Simulation summary

gaseous ClO2, name: chlorine dioxide
functional: ωB97M-V without VV10//ωB97X-D3(BJ)
dipole moment: 1.93 D

gaseous Hf(OtBu)4, name: tetrakis(tert-butoxo)hafnium
functional: ωB97M-V without VV10//ωB97X-D3(BJ)
dipole moment: 1.27 D

gaseous Pt(allyl)2, name: bis(allyl)platinum
functional: ωB97M-V without VV10//ωB97X-D3(BJ)
dipole moment: 0.35 D

gaseous RuF5
functional: ωB97X-D3(BJ)
dipole moment: 0.68 D

gaseous Co(EtCp), name: (ethylcyclopentadienyl)cobalt
functional: ωB97M-V without VV10//ωB97X-D3(BJ)
dipole moment: 2.60 D

gaseous MgFCl, name: chlorofluoromagnesium
functional: ωB97M-V without VV10//ωB97X-D3(BJ)
dipole moment: 0.07 D

gaseous ZrCl4(AsH3)
functional: PBE0-D3(BJ)
dipole moment: 3.85 D
orbital energy of the HOMO: -8.48 eV
calculated HOMO–LUMO gap: 5.95 eV
ZPE: 76.3 kJ/mol
entropy at 298 K and standard pressure: 454 J/(mol K)
harmonic frequency of the mode with the highest IR intensity: 406 1/cm

gaseous MoHCp2(OH)
functional: ωB97X-D3(BJ)
dipole moment: 2.47 D